First-principles data

We ran optB88-vdW//rev-vdW-DF2 on the reaction Al(EtCp)Cl2* → AlCl2* + (EtCp)* on Al/Co-terminated CoAl(110) (remark: the same calculation in rev-vdW-DF2 missed its lab check; the program warned about an electronic state) and found that its Ea from the adsorbed reactant is 0.55 eV and its energy of the activated complex relative to the reactant in the gas phase is -2.51 eV.
We ran ωB97M-V//r²SCAN+rVV10 with a CCSD(T) cluster correction on the reaction O-BCl2* + H2O → O-BCl(OH)* + HCl (co-reactant's ligand exchange; following O-H* + BCl3 → O-BCl2* + HCl; the grafted B is bonded to one O of the surface) on α-cristobalite SiO2(101) terminated by 4.9 non-geminal single silanol groups per nm² (lateral cell area of 1.63 nm²) (remark: r2SCAN+rVV10 missed its lab check on barriers) and found that its transition-state energy relative to the adsorbed state is 0.62 eV, its ΔE‡ measured from the infinitely separated reactants is -0.27 eV, its reverse barrier from the adsorbed products is 0.57 eV and its ΔE‡_overall, largest rise from any state to a subsequent one, desorption step included is 0.62 eV.
When e + ZrCl2(NH2)2 → Cl + ZrCl(NH2)2+ + 2e (dissociative ionization, gas phase) is calculated with CCSD(T)//ωB97X-D3(BJ) (remark: not checked against measurements), the thermochemical onset at 0 K is 11.56 eV.
We ran harmonic transition-state theory on optB88-vdW//rev-vdW-DF2 on the reaction CHCHO* → CHCO* + H* on Mo(111) (remark: the same calculation in rev-vdW-DF2 missed its lab check on barriers) and found that its log10 of the forward rate constant in s⁻¹ at 200 °C is 6.8, its log10 of the forward rate constant in s⁻¹ at 300 °C is 7.8, its log10 of the forward rate constant in s⁻¹ at 400 °C is 8.5 and its base-10 logarithm of the per-site reverse rate constant in s⁻¹ at 300 °C and unit coverages is 4.2.
We ran r²SCAN on tetragonal P42/nmc HfO2 with Ce substituting 6.25% of the cations (Hf30Ce2O64 SQS supercell, one configuration, matched to the polar phase's (001) plane at 0% biaxial strain, own lowest-energy orientation) (remark: not checked against measurements; the tetragonal cell is distorted, and is tetragonal only on average) and found that its mean high-frequency relative permittivity is 4.80.
When a substitutional Cu impurity at the Ga site in hexagonal GaN (charge -1, spin 1/2, about Cs symmetry, nucleus: N with 3 Ga at 1.90 to 1.92 Å and 1 Cu at 2.04 Å, 2.04 Å from the atom with the most spin, mean of 2 alike) is calculated with r²SCAN on HSE06 geometries (remark: in a test radical the isotropic part was over 25% off the all-electron value), the ¹⁴N isotropic hyperfine coupling constant is 5.33 MHz and the nitrogen-14 anisotropic hyperfine parameter (A∥ − a)/2 is 2.57 MHz.
We ran r²SCAN+rVV10 on Cu_3/θ-TaN(0001) with 1 ML NH occupying the next N sites (lowest-energy structure found, unreacted with the surface) (remark: this method missed its lab check; the program warned about an electronic state; the slab's magnetism may be an artefact; an idealized termination) and found that its island binding energy per atom with respect to well-separated adatoms (> 0 if bound) is 0.42 eV, its binding energy of one atom to the rest of the adsorbed cluster, relative to an isolated adatom (positive if bound) is 1.27 eV, its energy per atom relative to the bulk metal is 1.73 eV and its per-atom atomization energy of the supported cluster, to free atoms and the bare surface is 2.41 eV.
When B20 AlPt (DFT-r2SCAN optimised crystal structure) is calculated with HSE06 + Boltzmann transport with a constant relaxation time (remark: the same calculation in r2SCAN missed its lab check on Hall coefficients for a constant mean free path), the ordinary low-field Hall coefficient RH at 295 K (negative for electrons) is 3.96 ×10⁻¹⁰ m³/C.
When interstitial H in amorphous Ga-Zn oxide (Ga:Zn = 1:2) (156-atom sample no. 3) is calculated with DD-PBE0 (remark: a learned potential made the glass; not checked against measurements), the level depth EC − ε(+1/-1) with each charge at its own most stable site (charge -1 limited to the hydride form) is -0.05 eV and the energy of the conduction band minimum relative to the (+1/-1) transition level, between each charge state's most favourable site is -0.05 eV.
When the step in which adsorbed NH3 and adsorbed F react to give adsorbed NH2 and adsorbed HF on W(110) is calculated with r²SCAN+rVV10//rev-vdW-DF2 (remark: the same calculation in rev-vdW-DF2 missed its lab check; a lower minimum lies just before the saddle), the activation energy Ea (reference: reactants adsorbed separately) is 1.07 eV.
We ran r²SCAN+rVV10 on the reaction Si-O + H2O → Si-OH + H-O of one molecule with one Si-O bond in amorphous organosilicate dielectric (SiCOH) with a CH2 bridge fraction of 0.25 (model composition Si32C16O48H32) (a single 1.63 Å bond, picked for its low TS energy, between the attacked Si (bound to 3 O, 1 C) and the leaving O (bound to 2 Si, bond angle 138°)) (remark: barely checked against measurements; the glass is a bond-switching model; probably about 0.2 eV too low, to judge by coupled cluster on molecules; the highest of 2 saddles) and found that its relative TS energy ΔETS (w.r.t. the gas-phase reactant and guest-free glass) is 0.74 eV and its activation energy Ea from the lowest-energy pre-reaction state at the bond is 1.27 eV.
When Mg on Hf's site in HfZrO4 (Cmmm) is calculated with DD-RSH-CAM, the minimum Mg–O interatomic distance in charge state -2 is 2.13 Å and the off-center distance of the Mg dopant, charge state -2 is 0.02 Å.
We ran ωB97M-V//ωB97X-D3(BJ) on removal of one neutral fluorine atom from SnFI⁺ in vacuum to leave SnI⁺ (remark: not checked against measurements) and found that its reaction energy for dissociation at 0 K is 2.87 eV.
When an isolated neutral Rb–Os atom pair (head-on impact, CM-frame energies, lowest electronic state obtained) is calculated with scalar-relativistic r²SCAN (remark: not checked against measurements), the r_min at 300 eV is 0.942 Å, the r_min at 1000 eV is 0.698 Å and the r_min at 3000 eV is 0.514 Å.
When a free-standing (112) slab of tetragonal (P42/nmc) HfO2 with 12 cation layers (indexing cell: 3.6 × 3.6 × 5.2 Å, adsorbates: none, symmetry: constrained) is calculated with PBEsol on r²SCAN+rVV10 geometries (remark: not checked against measurements), the E(parent bulk) − E(monoclinic P21/c bulk) is 134.8 meV per cation.
When the reaction O-H* + HfCpCl3 → O-Hf(C5H5)Cl2* + HCl (HfCpCl3 = trichloro(cyclopentadienyl)hafnium) on TiN(111), with a full layer of O in the places of the next N, and H on one O in three (0.93 nm² cell) is calculated with r²SCAN+rVV10 (remark: this method missed its lab check on barriers; a lower path may exist; other bonds change too), the ΔE‡ (from the adsorbed state) is 0.84 eV and the transition-state level, with the zero of energy at the separated reactants is -0.09 eV.
When the reaction SiClN(CH3)2* → SiN(CH3)2* + Cl* on Si-terminated IrSi(011) (axes b < a < c) is calculated with r²SCAN+rVV10//rev-vdW-DF2 (remark: the same calculation in rev-vdW-DF2 missed its lab check), the Ea from the adsorbed reactant is 0.82 eV.
When Mg-doped antipolar orthorhombic Pbca ZrO2 with 3.12% Mg on the cation sites and 1.56% charge-compensating O vacancies on the O sites (Zr31MgO63 SQS supercell, one configuration, matched to the polar phase's (111) plane at +3% biaxial strain, own lowest-energy orientation) is calculated with r²SCAN+rVV10 (remark: not checked against measurements), the smallest pseudocubic lattice constant is 5.111 Å, the middle pseudocubic lattice parameter is 5.146 Å and the longest cell edge in the pseudocubic setting is 5.329 Å.
We ran ωB97X-D3(BJ) on the transition state of the gas-phase reaction HfCp2Cl2 + Si(OH)2(OSiH3)2 → Hf(OSi(OH)(OSiH3)2)CpCl2 + CpH (singlet path; second reactant: a molecular model of a geminal silanol; surface modeled: silica) and found that its d(Hf–C) of the breaking bond is 2.56 Å, its order of the breaking hafnium-carbon bond from Mayer analysis is 0.76, its d(H–O) of the breaking bond is 1.27 Å, its order of the breaking hydrogen-oxygen bond from Mayer analysis is 0.32, its Hf-O distance (forming bond) is 2.08 Å and its BO_Mayer(Hf–O) of the forming bond is 0.65.
When a substitutional H impurity at the O site in alpha-Al2O3 (charge state +1, free-carrier scattering neglected, defect concentration 1 × 10²⁰ cm⁻³) is calculated with HSE06 (partly with r²SCAN force constants) + T-matrix and Boltzmann transport (remark: the same calculation in r2SCAN missed its lab check on dopants that give free carriers; the defect's scattering is probably a little low), the avg. phonon-defect relaxation rate 1/τ_def (f = 2 THz) is 0.30 ns⁻¹, the avg. phonon-defect relaxation rate 1/τ_def (f = 3 THz) is 1.6 ns⁻¹, the avg. phonon-defect relaxation rate 1/τ_def (f = 4 THz) is 5.2 ns⁻¹, the avg. phonon-defect relaxation rate 1/τ_def (f = 6 THz) is 30 ns⁻¹, the avg. phonon-defect relaxation rate 1/τ_def (f = 8 THz) is 64 ns⁻¹ and the avg. phonon-defect relaxation rate 1/τ_def (f = 12 THz) is 92 ns⁻¹.
When the reaction ZnCl2* + NH3(g) → ZnCl2(NH3)* at a top Zn atom (originally bonded to 3 O) on ZnO(10-10) (wurtzite, P6_3mc, bare surface) (A = 1.34 nm² per surface cell) is calculated with r²SCAN+rVV10 (remark: not checked against measurements; a state may be metastable), the ΔE of ligand uptake is -1.17 eV.
We ran r²SCAN on a substitutional Hf impurity in diamond-cubic Ge (defect charge 0, lattice constants taken from experiment) (remark: such values missed their lab check; one k-point can split like atoms by about 0.3 eV) and found that its Ge 2p core-electron binding energy shift ΔCEBE referenced to defect-free bulk (initial-state model, mean of 4 atoms at a distance of 2.6 Å from the defect centre) is -0.71 eV, its Ge 2p core-electron binding energy shift ΔCEBE referenced to defect-free bulk (initial-state model, mean of 6 atoms at a distance of 4.0 Å from the defect centre) is 0.02 eV, its Ge 2p core-electron binding energy shift ΔCEBE referenced to defect-free bulk (initial-state model, mean of 5 atoms at a distance of 4.1 Å from the defect centre) is 0.02 eV and its Ge 2p core-electron binding energy shift ΔCEBE referenced to defect-free bulk (initial-state model, mean of 2 atoms at a distance of 4.7 Å from the defect centre) is 0.02 eV.
When the aqueous equilibrium [SiO(OH)3]⁻ + C2H6O2 ⇌ [SiO(C2H5O2)(OH)2]⁻ + H2O (ligand, in any protonation state: ethylene glycol) is calculated with r²SCAN-D4/SMD//B3LYP-D4 with 12 explicit outer waters (remark: not checked against measurements, and ωB97M-V/SMD's mean absolute error on binding constants is 1.8 log units), the common logarithm of the reaction equilibrium constant at 25 °C is -0.1.
We ran r²SCAN on a substitutional Mo impurity at the Si site in orthorhombic NiSi (Pnma, #62) (remark: not checked against measurements) and found that its relative formation energy of Mo (most stable site = 0) under extreme Ni-rich conditions, at which a native defect forms at no energy cost is 0.15 eV, its relative formation energy of Mo (most stable site = 0) under extreme Si-rich conditions, at which a native defect forms at no energy cost is 4.36 eV and its relative formation energy of Mo (most stable site = 0) at chemical potentials midway between the two limits is 2.26 eV.